Simulation summary

| Formula | Symmetry | System | Theory | Result |
|---|---|---|---|---|
| Ir2SnGe (iridium tin germanide) | P-6m2 | (1+1) SL | PET-OMat-S (machine-learned potential) | cell volume per atom 18.3 Å^3/atom |
| YSi3 (yttrium silicide) | Cmcm | - | HISS | DOS within ~0.4 eV of E_F 0.267 states/eV per atom |
| BaSrNi6 intermetallic | R-3m | (1+1) SL | PBEsol | heat of formation -0.02 eV atom⁻¹ |
| TaWRu4In2 | R-3m | 2 + 2 superlattice | r2SCAN | DOS within ~0.4 eV of E_F 0.807 states/eV per atom |